compound; space group; case; theory; remark; result
HfS2; R-3m; holes; HSE06 + spin-orbit coupling; -; "thermoelectric power at 900 K and a carrier density of 1e+18 cm⁻³ 722 uV/K; thermoelectric power at 900 K and a carrier density of 1e+19 cm⁻³ 524 uV/K; thermoelectric power at 900 K and a carrier density of 1e+20 cm⁻³ 326 uV/K; thermoelectric power at 900 K and a carrier density of 1e+21 cm⁻³ 140 uV/K"
chalcopyrite InGaP2; I-42d; holes; HSE06 + spin-orbit coupling; -; "thermoelectric power at 900 K and a carrier density of 1e+18 cm⁻³ 679 uV/K; thermoelectric power at 900 K and a carrier density of 1e+19 cm⁻³ 481 uV/K; thermoelectric power at 900 K and a carrier density of 1e+20 cm⁻³ 288 uV/K; thermoelectric power at 900 K and a carrier density of 1e+21 cm⁻³ 118 uV/K"
L21 Ru2TiSi; -; hole carriers; HSE06 + spin-orbit coupling; -; "thermoelectric power at 900 K and a carrier density of 1e+18 cm⁻³ 340 uV/K; thermoelectric power at 900 K and a carrier density of 1e+19 cm⁻³ 356 uV/K; thermoelectric power at 900 K and a carrier density of 1e+20 cm⁻³ 179 uV/K"
tetragonal SrWO4; P4/nbm; negative charge carriers (e⁻); HSE06 + spin-orbit coupling; -; "thermoelectric power at 900 K and a carrier density of 1e+18 cm⁻³ -696 uV/K; thermoelectric power at 900 K and a carrier density of 1e+19 cm⁻³ -498 uV/K; thermoelectric power at 900 K and a carrier density of 1e+20 cm⁻³ -303 uV/K; thermoelectric power at 900 K and a carrier density of 1e+21 cm⁻³ -135 uV/K"
monoclinic Ca2Bi2O2Se3; C2/m; hole carriers; HSE06 + spin-orbit coupling; -; "thermoelectric power at 900 K and a carrier density of 1e+18 cm⁻³ 534 uV/K; thermoelectric power at 900 K and a carrier density of 1e+19 cm⁻³ 374 uV/K; thermoelectric power at 900 K and a carrier density of 1e+20 cm⁻³ 202 uV/K; thermoelectric power at 900 K and a carrier density of 1e+21 cm⁻³ 75 uV/K"
triclinic VSbO2F6; P-1; negative charge carriers (e⁻); r2SCAN + spin-orbit coupling; The electrons are so heavy that they may hop rather than move in bands, which the calculation assumes; "thermoelectric power at 900 K and a carrier density of 1e+18 cm⁻³ -804 uV/K; thermoelectric power at 900 K and a carrier density of 1e+19 cm⁻³ -605 uV/K; thermoelectric power at 900 K and a carrier density of 1e+20 cm⁻³ -406 uV/K; thermoelectric power at 900 K and a carrier density of 1e+21 cm⁻³ -204 uV/K"
diamond cubic Si; Fd-3m; electrons; HSE06 + spin-orbit coupling; -; "thermoelectric power at 900 K and a carrier density of 1e+18 cm⁻³ -647 uV/K; thermoelectric power at 900 K and a carrier density of 1e+19 cm⁻³ -467 uV/K; thermoelectric power at 900 K and a carrier density of 1e+20 cm⁻³ -275 uV/K; thermoelectric power at 900 K and a carrier density of 1e+21 cm⁻³ -120 uV/K"
triclinic Sc(NH3)Cl3; P-1; hole carriers; r2SCAN + spin-orbit coupling; -; "thermoelectric power at 900 K and a carrier density of 1e+18 cm⁻³ 786 uV/K; thermoelectric power at 900 K and a carrier density of 1e+19 cm⁻³ 588 uV/K; thermoelectric power at 900 K and a carrier density of 1e+20 cm⁻³ 390 uV/K; thermoelectric power at 900 K and a carrier density of 1e+21 cm⁻³ 200 uV/K"